{"formula": "breaking of the Si-Ge bond in a cluster model of SiGe, SiF3-GeH3, on reaction with OH⁻ in the aqueous phase", "case": "associative attack at 1 molar etchant, with 3 more water molecules included explicitly", "xc": "r2SCAN-D4/SMD//B3LYP-D4", "remark": "this method missed its lab check; in ωB97M-V/SMD it lies below a neighboring minimum, so is no barrier from that side", "Gibbs free energy of TS2 (2 H transfers) relative to the separated reactants at 25 °C [kJ/mol]": 1.6, "Gibbs energy change from the isolated reactants to the fifth transition state (H transfer) at 25 °C [kJ/mol]": -55.3}
{"formula": "cleavage of the Zr-O bond in Zr(OH)3-OSi(OH)3 (a model cluster for Zr silicate) by aqueous H3PO4", "case": "3 extra explicit H2O, [etchant] = 1 M, incoming ligand coordinates to the metal first", "xc": "PBE0-D3(BJ)/SMD//B3LYP-D4", "remark": "this method missed its lab check; in ωB97M-V/SMD it lies below a neighboring minimum, so is no barrier from that side; includes the metal's uptake of water; the metal may hold too few waters; forms with a further bridge, which can be much lower, were left out", "Gibbs free energy of TS2 (2 H transfers) relative to the separated reactants at 25 °C [kJ/mol]": -46.0}